DFT results

At the PBEsol level, rhombohedral BiAlO3 (space group R3c) shows a formation energy of -2.2 eV/atom.
At the PBE level, orthorhombic Te$_2$MoO$_9$ (space group Cmmm) shows a formation energy of -1.1 eV/atom.
According to PBE, orthorhombic Cs$_2$Sn$_2$Cl$_3$Br$_3$ (space group Pmmm) has a formation energy of -1.4 eV/atom.
At the r2SCAN level, In2Al4N3Sb3 (space group P3m1) (remark: doubtful: it includes the strain energy of another functional's geometry) shows a formation energy of -0.3 eV/atom.
At the PET-OMat-S (machine-learned potential) level, orthorhombic ZnSn (space group Pbca) shows a formation energy of 0.1 eV/atom.
At the PET-OMat-S (machine-learned potential) level, tetragonal IrCu$_3$ (space group I4/mmm) shows a formation energy of 0.1 eV/atom.
At the PBEsol level, CsLaNi4As4 (space group C2/m) shows a formation energy of -0.5 eV/atom.
According to PBEsol, rhombohedral LuSeF (space group R$\bar{3}$m) has a formation energy of -2.8 eV/atom.
At the PET-OMat-S (machine-learned potential) level, monoclinic Ag$_6$GeMoS$_8$ (space group Pm) shows a formation energy of -0.3 eV/atom.
According to PBEsol, tetragonal Pb$_2$ZrTiO$_6$ (space group P4/mmm) has a formation energy of -2.5 eV/atom.
According to r2SCAN, orthorhombic GaScAl$_2$O$_6$ (space group Pmma) (Pmma order with 67% unlike pairs) has a formation energy of -3.0 eV/atom.
According to PBE, fluorite-type CrO$_2$ has a formation energy of -1.6 eV/atom. When CrO2 (P42/mnm) is measured, the formation enthalpy is -598 kJ/mol (298 K).
According to PET-OMat-S (machine-learned potential), ScFeGe (space group P-62m) (remark: doubtful: it relaxed to a cell whose proportions differ from the given one's by over 8%) has a formation energy of -0.6 eV/atom.
According to PBE, monoclinic Ir$_4$Ni$_4$Ge$_3$Si$_5$ (space group Pm) (remark: doubtful: it includes the strain energy of another functional's geometry) has a formation energy of -0.4 eV/atom.
At the PBEsol level, anti-Ruddlesden-Popper Sr$_4$P$_2$O (remark: doubtful: it includes the strain energy of another functional's geometry) shows a formation energy of -1.6 eV/atom.
According to PBEsol, AsS (space group Fm-3m) has a formation energy of 0.0 eV/atom. As measured, AsS (realgar, P21/c) has a formation enthalpy of -30.9 kJ/mol, or -0.16 eV/atom (298.15 K).
According to PBE+U, trigonal Eu$_4$Ta$_2$O$_9$ (space group P$\bar{3}$m1) has a formation energy of -3.3 eV/atom.
At the BLYP level, tetragonal Pb$_2$ZrSnO$_6$ (space group P4mm) shows a formation energy of -2.1 eV/atom.
At the RPBE level, ZrNbN2 (space group P4/mmm) shows a formation energy of -1.4 eV/atom.
According to r2SCAN, tetragonal TlKMnF$_4$ (space group I4mm) (remark: doubtful: it includes the strain energy of another functional's geometry) has a formation energy of -2.7 eV/atom.
According to PBEsol, monoclinic Ti$_3$VO$_8$ (space group Cm) has a formation energy of -3.0 eV/atom.
At the SCAN level, tetragonal Pt$_2$NBr (space group P$\bar{4}$m2) (remark: doubtful: it includes the strain energy of another functional's geometry) shows a formation energy of 0.4 eV/atom.
At the SevenNet-0 (machine-learned potential) level, FeNi2 (space group I4/mmm) shows a formation energy of 0.0 eV/atom.
At the PBE level, trigonal TlGaBi$_2$ (space group P3m1) shows a formation energy of 0.2 eV/atom.
According to PBE, orthorhombic Re$_3$Fe$_3$Pd$_2$ (space group Amm2) (remark: doubtful: it includes the strain energy of another functional's geometry) has a formation energy of 0.1 eV/atom.
According to PBEsol, orthorhombic TiTaO$_4$ (space group Cmc2$_1$) has a formation energy of -2.8 eV/atom.
At the LDA level, WTa3S7Se (space group P3m1) (remark: doubtful: it includes the strain energy of another functional's geometry) shows a formation energy of -1.1 eV/atom.
At the SevenNet-l3i5 (machine-learned potential) level, trigonal SnSi$_{11}$ (space group P3m1) shows a formation energy of 0.1 eV/atom.
According to PET-OMat-S (machine-learned potential), orthorhombic Mg$_2$Nb (space group Fddd) has a formation energy of 0.4 eV/atom.
At the PBE level, hexagonal YRu$_3$SnSi (space group P$\bar{6}$m2) shows a formation energy of -0.3 eV/atom.
At the PBEsol+D3 level, Cu2GaAlS4 (space group I-4) shows a formation energy of -0.8 eV/atom.
According to PET-MAD-S 1.6 (machine-learned potential), monoclinic ZrPtS$_2$Se$_2$ (space group P2/m) (remark: doubtful: it includes the strain energy of another functional's geometry) has a formation energy of -1.0 eV/atom.